compound & symmetry & case & theory & distance from the Sn atom to its nearest neighbour, F (charge +2) [Å] & displacement of the Sn atom from the lattice site (charge +2) [Å] & distance from the Sn atom to its nearest neighbour, F (charge -2) [Å] & displacement of the Sn atom from the lattice site (charge -2) [Å] & distance from the Sn atom to its nearest neighbour, F (charge -3) [Å] & displacement of the Sn atom from the lattice site (charge -3) [Å] \\
\hline
CaF₂ & Fm3̄m & substitutional tin on the calcium site & hybrid DFT (HSE06) & 2.10 & 0.00 & 2.44 & 0.38 & 2.41 & 0.84 \\